TaNb2MoS8 (Pmm2), neutral S vacancy (site 1 of 4), 24-atom cell, from the pure elements by HSE06+D3(BJ) (remark: doubtful: it includes the strain energy of another functional's geometry) → formation energy E_f 3.6 eV
PdNb2S6 (No. 12), phosphorus atom occupying a sulfur lattice site (site 1 of 3), 1 in every 18 substituted by DFT (r2SCAN) → mean density of states in a window of roughly ±0.4 eV centred on EF 0.164 states/eV per atom
SrAg3Ga2 (No. 12) by DFT (r2SCAN) → volume per atom 21 Å³ per atom
V6IrGa (No. 200), neutral vanadium monovacancy, supercell of 32 atoms by DFT (r2SCAN) → avg. 1NN radial relaxation around the defect (+ outward, − inward) -0.012 Å, max. displacement of host atoms 0.118 Å
V6RhGa (No. 200), silver atom occupying a rhodium lattice site, 1 in every 4 substituted by r2SCAN+rVV10 → mean density of states in a window of roughly ±0.4 eV centred on EF 1.091 states/eV per atom
ScNi3Ga2 (No. 194) by hybrid DFT (HSE06) → calculated band gap Eg 0.0 eV
Ag2CuSnTe4(100) surface (No. 121), 15.3 Å thick layer by DFT (LDA) (remark: doubtful: it includes the strain energy of another functional's geometry) → E_surf 0.6 J/m^2
SrZrPt2 (P4/mmm) by HISS → mean density of states in a window of roughly ±0.2 eV centred on EF 0.490 states/eV per atom, mean Fermi velocity ⟨vF⟩ 5.477 10⁵ m/s
In2GaAl2As5 (C2/m) by hybrid DFT (HSE06) (remark: doubtful: it includes the strain energy of another functional's geometry) → mixing energy relative to In3Al2As5 and Ga3Al2As5 in the C2/m structure 7.146 meV atom⁻¹
MgSc3Ir2, (110) film, about 9 Å thick (on the ordered crystal's own axes), with Pt for the outermost Ir by HISS → calculated band gap Eg 0.0 eV
Sc4Ru3Si (P4/mmm), (110) surface, 9.1 Å film by r2SCAN+SOC (remark: doubtful: it includes the strain energy of another functional's geometry) → E_surf 1.9 J/m^2
Sc2RuNi(110) surface (No. 225), 8.9 Å thick layer by r2SCAN+rVV10 → workfunction 4.0 eV
Pd8Cu (I4/mmm) by DFT (r2SCAN) → mean density of states in a window of roughly ±0.2 eV centred on EF 1.495 states/eV per atom
Rb3NaBe2F8 (P-3m1) by hybrid DFT (HSE06) → calculated widest gap in the density of states around EF 9.088 eV, calculated energy separation between the highest filled and lowest empty states 9.088 eV
MgH6Cu3O6Cl2 (P-3m1), F substituting for O, 1 in 18 by N12 (remark: doubtful: it includes the strain energy of another functional's geometry) → ΔE_sub -0.6 eV
SrAg4Zn (P3m1), Ca substituting for Sr, 1 in 9 by MS0 → mean density of states in a window of roughly ±0.4 eV centred on EF 0.388 states/eV per atom
Sc6IrO12 (No. 148), neutral native iridium interstitial, 38 atoms per supercell, pure elements as reference by PET-OMat-S (machine-learned potential) → formation energy E_f 1.9 eV
CaPt2AuO6 (No. 12), sulfur atom occupying an oxygen lattice site (3-fold site), 1 in every 18 substituted by DFT-PBEsol → ΔE_sub 1.3 eV
SrPd4Ag (No. 216), neutral silver monovacancy, 24 atoms per supercell, pure elements as reference by DFT (r2SCAN) → formation energy E_f 0.7 eV
KEuSiS4 (No. 11), gallium atom occupying a silicon lattice site, 1 in every 4 substituted by hybrid DFT (HSE06) (remark: doubtful: the run may have ended in a false, metastable or unconverged electronic or spin state) → mean density of states in a window of roughly ±0.4 eV centred on EF 0.204 states/eV per atom, spin polarization near the Fermi level 83.39 %
AuCu2SiS4(100) surface (No. 121), 13.4 Å thick layer by DFT (r2SCAN) → workfunction 6.2 eV
Hg7Se2Te5 (No. 8), neutral antisite mercury on the tellurium sublattice (site 4 of 5), 42 atoms per supercell, pure elements as reference by DFT (LDA) (remark: doubtful: it includes the strain energy of another functional's geometry) → formation energy E_f 2.9 eV
MnAl (No. 123), lead atom occupying an aluminum lattice site, 1 in every 16 substituted by DFT (LDA) → mean density of states in a window of roughly ±0.4 eV centred on EF 0.636 states/eV per atom, spin polarization near the Fermi level -38.31 %, total spin magnetic moment of the cell 35.61 μ_B, maximum site-projected spin moment 2.300 μ_B
MgV2Ga4 (No. 139) by DFT (r2SCAN) → a-axis lattice constant 6.455 Å, c 5.172 Å